Simulation summary

CoIn2Sn in Cmcm
functional: r2SCAN meta-GGA
average net Bader charge per Co atom: -0.45 e
average net Bader charge per In atom: 0.15 e
average net Bader charge per Sn atom: 0.16 e

LaAg5Ga2 in Immm
functional: r2SCAN meta-GGA
average net Bader charge per La atom: 1.56 e
average net Bader charge per Ag atom: -0.30 e
average net Bader charge per Ga atom: -0.03 e

ordered Na0.5Li0.5ZnF3 in C2/c
functional: r2SCAN meta-GGA
average net Bader charge per Na atom: 0.91 e
average net Bader charge per Li atom: 0.91 e
average net Bader charge per Zn atom: 1.49 e
average net Bader charge per F atom: -0.80 e

Pd2GaBi in Pmmn
functional: r2SCAN meta-GGA
average net Bader charge per Pd atom: -0.48 e
average net Bader charge per Ga atom: 0.55 e
average net Bader charge per Bi atom: 0.41 e

δ-GeS2
functional: r2SCAN+rVV10
average net Bader charge per Ge atom: 1.41 e
average net Bader charge per S atom: -0.71 e

ZrAu3 in Pmmn
functional: r2SCAN meta-GGA
average net Bader charge per Zr atom: 1.89 e
average net Bader charge per Au atom: -0.63 e

AgPtSbO6 in P-31c
functional: r2SCAN meta-GGA
average net Bader charge per Ag atom: 1.20 e
average net Bader charge per Pt atom: 1.78 e
average net Bader charge per Sb atom: 2.99 e
average net Bader charge per O atom: -1.00 e

Sc2WMoC3 in Cm
functional: r2SCAN meta-GGA
average net Bader charge per Sc atom: 1.68 e
average net Bader charge per W atom: 1.02 e
average net Bader charge per Mo atom: 0.91 e
average net Bader charge per C atom: -1.76 e

Ca2SeF2 in I4/mmm
functional: r2SCAN meta-GGA
average net Bader charge per Ca atom: 1.60 e
average net Bader charge per Se atom: -1.50 e
average net Bader charge per F atom: -0.85 e

Tl2AgPaS4 in P2/m
functional: r2SCAN+rVV10
average net Bader charge per Tl atom: 0.60 e
average net Bader charge per Ag atom: 0.49 e
average net Bader charge per Pa atom: 2.30 e
average net Bader charge per S atom: -1.00 e

Zn2BeWN4 in Pmn21
functional: r2SCAN meta-GGA
average net Bader charge per Zn atom: 1.14 e
average net Bader charge per Be atom: 1.74 e
average net Bader charge per W atom: 2.49 e
average net Bader charge per N atom: -1.63 e

Sc3Ni7B2 in R-3m
functional: r2SCAN meta-GGA
average net Bader charge per Sc atom: 1.55 e
average net Bader charge per Ni atom: -0.58 e
average net Bader charge per B atom: -0.31 e

La3Pt2Sn4 in C2/m
functional: r2SCAN meta-GGA
average net Bader charge per La atom: 1.58 e
average net Bader charge per Pt atom: -1.46 e
average net Bader charge per Sn atom: -0.46 e

Tl2CdU2Se6 in C2/m
functional: r2SCAN+rVV10
average net Bader charge per Tl atom: 0.59 e
average net Bader charge per Cd atom: 0.90 e
average net Bader charge per U atom: 1.94 e
average net Bader charge per Se atom: -0.99 e

Sr2ZnGa5 in Cmcm
functional: r2SCAN meta-GGA
average net Bader charge per Sr atom: 1.36 e
average net Bader charge per Zn atom: -0.50 e
average net Bader charge per Ga atom: -0.44 e

B5H11 in P21/c
functional: r2SCAN+rVV10
average net Bader charge per B atom: 1.33 e
average net Bader charge per H atom: -0.61 e

RbNa3Ga4Se6 in C2/m
functional: r2SCAN+rVV10
average net Bader charge per Rb atom: 0.76 e
average net Bader charge per Na atom: 0.86 e
average net Bader charge per Ga atom: 0.75 e
average net Bader charge per Se atom: -1.06 e

TiCu2Si2 in I4/mmm
functional: r2SCAN meta-GGA
average net Bader charge per Ti atom: 1.39 e
average net Bader charge per Cu atom: -0.23 e
average net Bader charge per Si atom: -0.47 e

ordered TiPdCuIn0.5Al0.5 in P-4m2
functional: r2SCAN meta-GGA
average net Bader charge per Ti atom: 1.42 e
average net Bader charge per Pd atom: -1.58 e
average net Bader charge per Cu atom: -0.66 e
average net Bader charge per In atom: 0.12 e
average net Bader charge per Al atom: 1.51 e

BaIr2Zn3 in Cmcm
functional: r2SCAN meta-GGA
average net Bader charge per Ba atom: 1.26 e
average net Bader charge per Ir atom: -0.99 e
average net Bader charge per Zn atom: 0.24 e

HfNBr in Pmmn
functional: r2SCAN+rVV10
average net Bader charge per Hf atom: 2.41 e
average net Bader charge per N atom: -1.76 e
average net Bader charge per Br atom: -0.66 e

Y4PdIn3 in P4/mmm
functional: r2SCAN meta-GGA
average net Bader charge per Y atom: 1.47 e
average net Bader charge per Pd atom: -1.79 e
average net Bader charge per In atom: -1.37 e

C38H30S2 in P-1
functional: r2SCAN+rVV10
average net Bader charge per C atom: -0.04 e
average net Bader charge per H atom: 0.03 e
average net Bader charge per S atom: 0.25 e

Rb3Eu(BO3)2 in Pnnm
functional: r2SCAN meta-GGA
average net Bader charge per Rb atom: 0.84 e
average net Bader charge per Eu atom: 2.13 e
average net Bader charge per B atom: 2.39 e
average net Bader charge per O atom: -1.57 e